TaNb4 (I4/m), Mo substituting for Ta, 1 in 5 / PBEsol / density of states within about 0.4 eV of the Fermi level: 1.342 states/eV per atom
hafnium nickel telluride (Hf6NiTe2) (P31m, trigonal), neutral Te self-interstitial (Te_{i}), 27-atom simulation cell / SG4 / density of states within about 0.4 eV of the Fermi level: 0.733 states/eV per atom
intermetallic ScPt7 (Fm-3m, cubic), neutral Sc on the Pt site (Sc_{Pt}) (next to 12 Pt), 32-atom simulation cell / AM05 / density of states within about 0.4 eV of the Fermi level: 0.955 states/eV per atom
intermetallic Mg3Rh3In (R-3m, rhombohedral), Cu-on-Rh substitution (Cu_{Rh}), 1 of 12 replaced / HSE12 / density of states within about 0.4 eV of the Fermi level: 0.177 states/eV per atom